First-principles data

r²SCAN gives SrNi5 (space group P6/mmm) (wavelength: 633, thickness: 10) a CIE 1976 a,b chroma of 7, a flat-surface absorptance averaged over the solar spectrum of 37 %, a visible light transmittance of a film 10 nm thick of 26 %, a width of the hyperbolic energy window of 0.00 eV and a polarised reflectance contrast ΔR at 633 nm of 4 points.
r²SCAN gives LuTl3 (space group Pm-3m) (wavelength: 633, thickness: 10) a CIE 1976 a,b chroma of 7, a flat-surface absorptance averaged over the solar spectrum of 22 %, a visible light transmittance of a 10 nm thick film of 25 % and a width of the hyperbolic energy window of 0.00 eV.